Ba2Ni4Ga3Si (P-4m2) by r2SCAN meta-GGA => Im ε_inter at ħω = 3 eV 7.1, Im ε_inter at ħω = 5 eV 5.0
Sr2CuGa (P21/m) by r2SCAN meta-GGA => Im ε_inter at ħω = 0.5 eV 61, Im ε_inter at ħω = 0.75 eV 46, Im ε_inter at ħω = 1 eV 23, Im ε_inter at ħω = 1.25 eV 16, Im ε_inter at ħω = 1.5 eV 13, Im ε_inter at ħω = 2 eV 10
AgCu2PtSc4 (R-3m) by r2SCAN meta-GGA => Im ε_inter at ħω = 0.5 eV 103, Im ε_inter at ħω = 0.75 eV 35, Im ε_inter at ħω = 1 eV 17, Im ε_inter at ħω = 1.25 eV 10, Im ε_inter at ħω = 1.5 eV 8.7, Im ε_inter at ħω = 2 eV 6.6
CuRhSr (Imma) by r2SCAN meta-GGA => Im ε_inter at ħω = 3 eV 9.6, Im ε_inter at ħω = 5 eV 5.8
Al3Hf3C (Fd-3m) by r2SCAN meta-GGA => Im ε_inter at ħω = 0.5 eV 85, Im ε_inter at ħω = 0.75 eV 46, Im ε_inter at ħω = 1 eV 33, Im ε_inter at ħω = 1.25 eV 29, Im ε_inter at ħω = 1.5 eV 21, Im ε_inter at ħω = 2 eV 15
Pt2IrSc5 (Pbam) by r2SCAN meta-GGA => Im ε_inter at ħω = 3 eV 13, Im ε_inter at ħω = 5 eV 9.3
Bi2Pd8As (P4/mmm) by r2SCAN meta-GGA => Im ε_inter at ħω = 3 eV 11, Im ε_inter at ħω = 5 eV 7.0
Ti3Cu3O (Fd-3m) by r2SCAN meta-GGA => Im ε_inter at ħω = 0.5 eV 89, Im ε_inter at ħω = 0.75 eV 60, Im ε_inter at ħω = 1 eV 40, Im ε_inter at ħω = 1.25 eV 31, Im ε_inter at ħω = 1.5 eV 22, Im ε_inter at ħω = 2 eV 17
In3Ag2Sr2 (C2/m) by r2SCAN meta-GGA => Im ε_inter at ħω = 0.5 eV 81, Im ε_inter at ħω = 0.75 eV 46, Im ε_inter at ħω = 1 eV 36, Im ε_inter at ħω = 1.25 eV 32, Im ε_inter at ħω = 1.5 eV 27, Im ε_inter at ħω = 2 eV 16
Sr3La3ScSe8 (R-3m) by r2SCAN+rVV10 => Im ε_inter at ħω = 0.5 eV 6.0, Im ε_inter at ħω = 0.75 eV 1.7, Im ε_inter at ħω = 1 eV 1.2, Im ε_inter at ħω = 1.25 eV 0.56, Im ε_inter at ħω = 1.5 eV 0.55, Im ε_inter at ħω = 2 eV 1.2
Zr4BiTe3 (Pmmn) by r2SCAN+rVV10 => Im ε_inter at ħω = 0.5 eV 29, Im ε_inter at ħω = 0.75 eV 23, Im ε_inter at ħω = 1 eV 17, Im ε_inter at ħω = 1.25 eV 21, Im ε_inter at ħω = 1.5 eV 21, Im ε_inter at ħω = 2 eV 18
ZrPdSn (Pnma) by r2SCAN meta-GGA => Im ε_inter at ħω = 3 eV 13, Im ε_inter at ħω = 5 eV 9.3
La2ZnIn (P4/mmm) by r2SCAN meta-GGA => Im ε_inter at ħω = 3 eV 11, Im ε_inter at ħω = 5 eV 6.1
BaBiC2O6 (C2/c) by r2SCAN meta-GGA => Im ε_inter at ħω = 0.5 eV 0.05, Im ε_inter at ħω = 0.75 eV 0.01, Im ε_inter at ħω = 1 eV 0.01, Im ε_inter at ħω = 1.25 eV 0.01, Im ε_inter at ħω = 1.5 eV 0.01, Im ε_inter at ħω = 2 eV 0.01
TaScGe (P4/nmm) by r2SCAN meta-GGA => Im ε_inter at ħω = 0.5 eV 30, Im ε_inter at ħω = 0.75 eV 23, Im ε_inter at ħω = 1 eV 19, Im ε_inter at ħω = 1.25 eV 19, Im ε_inter at ħω = 1.5 eV 21, Im ε_inter at ħω = 2 eV 21
Ti5GeSb2 (I4/mcm) by r2SCAN meta-GGA => Im ε_inter at ħω = 3 eV 13, Im ε_inter at ħω = 5 eV 10
AlPdHf (Pnma) by r2SCAN meta-GGA => Im ε_inter at ħω = 0.5 eV 62, Im ε_inter at ħω = 0.75 eV 45, Im ε_inter at ħω = 1 eV 45, Im ε_inter at ħω = 1.25 eV 28, Im ε_inter at ħω = 1.5 eV 21, Im ε_inter at ħω = 2 eV 16
NiRhBi2 (P-3m1) by r2SCAN meta-GGA => Im ε_inter at ħω = 3 eV 17, Im ε_inter at ħω = 5 eV 6.5
Au2NdGe2 (I4/mmm) by r2SCAN meta-GGA => Im ε_inter at ħω = 3 eV 15, Im ε_inter at ħω = 5 eV 8.0
Ni3Si (trinickel silicide) (P6_3/mmc) by r2SCAN meta-GGA => Im ε_inter at ħω = 0.5 eV 65, Im ε_inter at ħω = 0.75 eV 44, Im ε_inter at ħω = 1 eV 27, Im ε_inter at ħω = 1.25 eV 32, Im ε_inter at ħω = 1.5 eV 35, Im ε_inter at ħω = 2 eV 19
Fe3YGe2 (P6_3/mmc) by r2SCAN meta-GGA => Im ε_inter at ħω = 0.5 eV 70, Im ε_inter at ħω = 0.75 eV 41, Im ε_inter at ħω = 1 eV 32, Im ε_inter at ħω = 1.25 eV 23, Im ε_inter at ħω = 1.5 eV 20, Im ε_inter at ħω = 2 eV 16
ZnIr2Ni (Cm) by r2SCAN meta-GGA => Im ε_inter at ħω = 0.5 eV 124, Im ε_inter at ħω = 0.75 eV 87, Im ε_inter at ħω = 1 eV 57, Im ε_inter at ħω = 1.25 eV 40, Im ε_inter at ħω = 1.5 eV 38, Im ε_inter at ħω = 2 eV 32
Pt2BiO4 (I4_1/a) by r2SCAN meta-GGA => Im ε_inter at ħω = 3 eV 2.8, Im ε_inter at ħω = 5 eV 6.1
Al2AgLa2 (C2/m) by r2SCAN meta-GGA => Im ε_inter at ħω = 0.5 eV 68, Im ε_inter at ħω = 0.75 eV 46, Im ε_inter at ħω = 1 eV 35, Im ε_inter at ħω = 1.25 eV 28, Im ε_inter at ħω = 1.5 eV 23, Im ε_inter at ħω = 2 eV 20